Calculated properties

orthorhombic BaSrMg5Hg5 (Pmmm, #47), cell parameters taken from BaSrMg5Ag5 by r2SCAN meta-GGA => density of states N(E) averaged over approximately E_F ± 0.4 eV 0.459 states/eV per atom